DFT results

4H-SiC, O$_{\mathrm{i}}$–Ti$_{\mathrm{Si}}$ center, 4H polytype, charge -1, spin 1/2, on the quasi-cubic site of Si, about Cs symmetry, nucleus: C with 4 Si at 1.87 to 1.89 Å, 3.5 Å from the atom with the most spin, mean of 2 alike
functional: DD-PBE0 on HSE06 geometries
remark: this charge is never the stable one; sensitive to the k-mesh
isotropic ¹³C hyperfine coupling constant: 22.2 MHz
dipolar part of the ¹³C hyperfine interaction, (A∥ − A$_{iso}$)/2: 0.72 MHz
atomic spin population (Voronoi partitioning): 0.018 electrons

cubic diamond (C), Li$_{\mathrm{C}}$, charge 0, spin 3/2, about C3v symmetry, nucleus: C with 4 C at 1.49 to 1.55 Å, 4.16 Å from the atom with the most spin, mean of 3 alike
functional: r²SCAN on HSE06 geometries
remark: in a test radical the isotropic part was over 25% off the all-electron value
isotropic ¹³C hyperfine coupling constant: -4.09 MHz
dipolar part of the ¹³C hyperfine interaction, (A∥ − A$_{iso}$)/2: 0.89 MHz